Formula & Space group & Functional & Mean density of states in a window of roughly ±0.4 eV centred on E_F [states/eV per atom] \\
\hline
orthorhombic Ga2ZnAuCa & Imm2, #44 & r2SCAN & 0.354 \\